Simulation summary

r2SCAN+rVV10 run on Cu2S4SiSr [I-42m] finished: density ρ = 3.97 g/cm³, ΔE vs. competing phases = 31 meV per atom, cohesive energy = 4.46 eV per atom; vs observed: Cu2S4SiSr (trigonal): density = 3.825 g/cm³ (from X-ray cell)
r2SCAN run on BaZrP2 [P63/mmc] finished: density ρ = 4.86 g/cm³, ΔE vs. competing phases = 30 meV per atom, cohesive energy = 4.99 eV per atom, DOS(EF) = 0.14 per eV per atom
r2SCAN run on Nb39O40 [R-3], NM calculation finished: density ρ = 7.22 g/cm³, cohesive energy = 6.83 eV per atom, DOS(EF) = 0.381 per eV per atom
r2SCAN run on Al5HfMn2 [I4/mmm] finished: density ρ = 5.79 g/cm³, ΔE vs. competing phases = -7 meV per atom, cohesive energy = 4.24 eV per atom, DOS(EF) = 0.33 per eV per atom
r2SCAN run on Ir2Si [Fm-3m] finished: density ρ = 15.52 g/cm³, ΔE vs. competing phases = 31 meV per atom, cohesive energy = 6.84 eV per atom, DOS(EF) = 0.78 per eV per atom; vs observed: Ir2Si (Pnma): density = 17.066 g/cm³ (X-ray)
r2SCAN run on As2CuNi [P-3m1] finished: density ρ = 7.51 g/cm³, ΔE vs. competing phases = 56 meV per atom, cohesive energy = 3.73 eV per atom, DOS(EF) = 0.34 per eV per atom
r2SCAN run on CuInIrY [F-43m] finished: density ρ = 10.41 g/cm³, ΔE vs. competing phases = 172 meV per atom, cohesive energy = 4.81 eV per atom, DOS(EF) = 0.58 per eV per atom
r2SCAN run on K4TlVMo2O12 [P-3] finished: density ρ = 3.66 g/cm³, ΔE vs. competing phases = 34 meV per atom, cohesive energy = 4.90 eV per atom
r2SCAN run on C4Hg2Sc2Ta3 [R-3m] finished: density ρ = 11.49 g/cm³, cohesive energy = 6.41 eV per atom, DOS(EF) = 0.55 per eV per atom
r2SCAN run on La2SSe [R-3m] finished: density ρ = 5.98 g/cm³, ΔE vs. competing phases = -3 meV per atom, cohesive energy = 5.68 eV per atom, DOS(EF) = 0.48 per eV per atom
r2SCAN run on Al2CuTi [P4/mmm] finished: density ρ = 4.75 g/cm³, ΔE vs. competing phases = -4 meV per atom, cohesive energy = 4.35 eV per atom, DOS(EF) = 0.43 per eV per atom
r2SCAN+rVV10 run on CsLa7Al4Si4As2Te2 [R-3m] finished: density ρ = 5.22 g/cm³, ΔE vs. competing phases = 52 meV per atom, cohesive energy = 4.91 eV per atom, DOS(EF) = 0.30 per eV per atom
r2SCAN run on Hf3Pt [Pm-3n] finished: density ρ = 15.59 g/cm³, ΔE vs. competing phases = 75 meV per atom, cohesive energy = 6.75 eV per atom, DOS(EF) = 1.16 per eV per atom
r2SCAN run on AlNb26S48Ti2 [P-31m] finished: density ρ = 4.69 g/cm³, ΔE vs. competing phases = 0 meV per atom, cohesive energy = 5.52 eV per atom, DOS(EF) = 0.42 per eV per atom
r2SCAN+D4 run on H2HfO6Te [Cm] finished: density ρ = 5.87 g/cm³
r2SCAN run on B2Co3U [P6/mmm] finished: density ρ = 11.35 g/cm³, ΔE vs. competing phases = -46 meV per atom, cohesive energy = 5.69 eV per atom, DOS(EF) = 0.40 per eV per atom
r2SCAN+D4 run on zinc-blende BN finished: density ρ = 3.52 g/cm³, ΔE vs. competing phases = 29 meV per atom; vs observed: density = 3.487 g/cm³ (c-BN, 298 K)
r2SCAN run on Ir2MnTi [Fm-3m] finished: density ρ = 13.97 g/cm³, cohesive energy = 6.30 eV per atom, DOS(EF) = 0.119 per eV per atom
r2SCAN run on AlGa2P3 [P3m1] finished: density ρ = 3.52 g/cm³, ΔE vs. competing phases = 2 meV per atom, cohesive energy = 3.83 eV per atom
r2SCAN+rVV10 run on As4GeHg2Sn [I-4] finished: density ρ = 6.98 g/cm³, ΔE vs. competing phases = 38 meV per atom, cohesive energy = 2.67 eV per atom, DOS(EF) = 0.00 per eV per atom
r2SCAN+rVV10 run on Ba2Cl2O2Pd [I4/mmm] finished: density ρ = 5.64 g/cm³, ΔE vs. competing phases = 26 meV per atom, cohesive energy = 4.81 eV per atom, DOS(EF) = 0.36 per eV per atom
PBEsol run on Ag9Ru10Sc10SiZr5 [I4] finished: density ρ = 8.14 g/cm³, ΔE vs. competing phases = 53 meV per atom, DOS(EF) = 0.36 per eV per atom
r2SCAN run on Hf11Nb5N16 [P-6m2] finished: density ρ = 12.16 g/cm³, ΔE vs. competing phases = 73 meV per atom, cohesive energy = 7.29 eV per atom, DOS(EF) = 0.39 per eV per atom
r2SCAN run on P3Rh3Ru [Pnma] finished: density ρ = 8.59 g/cm³, ΔE vs. competing phases = 45 meV per atom, cohesive energy = 5.42 eV per atom, DOS(EF) = 0.43 per eV per atom
r2SCAN+rVV10 run on AlI4Li2Pd5 [I4/mmm] finished: density ρ = 6.53 g/cm³, ΔE vs. competing phases = 22 meV per atom, cohesive energy = 3.63 eV per atom, DOS(EF) = 0.14 per eV per atom
r2SCAN run on As2Rh2Tl [P4/nmm] finished: density ρ = 9.75 g/cm³, ΔE vs. competing phases = 209 meV per atom, cohesive energy = 3.97 eV per atom, DOS(EF) = 0.57 per eV per atom
r2SCAN+rVV10 run on Ac2MgSiN4 [P21/m] finished: density ρ = 7.92 g/cm³, ΔE vs. competing phases = 20 meV per atom, cohesive energy = 5.60 eV per atom
HSE06 run on Zn7AlGe7SbAs16 [P-4], no spin finished: density ρ = 5.11 g/cm³
r2SCAN run on LaZr2CN2 [P-3m1] finished: density ρ = 7.08 g/cm³, ΔE vs. competing phases = 31 meV per atom, cohesive energy = 6.92 eV per atom, DOS(EF) = 0.22 per eV per atom
r2SCAN run on Al4V [Cmcm] finished: density ρ = 3.56 g/cm³, cohesive energy = 3.98 eV per atom
r2SCAN+rVV10 run on PtTeTh [P4/nmm] finished: density ρ = 11.77 g/cm³, ΔE vs. competing phases = 40 meV per atom, cohesive energy = 6.32 eV per atom, DOS(EF) = 0.29 per eV per atom
r2SCAN run on MgOsSi2Sr2 [P4/nmm] finished: density ρ = 5.15 g/cm³, ΔE vs. competing phases = 39 meV per atom, cohesive energy = 4.24 eV per atom, DOS(EF) = 0.18 per eV per atom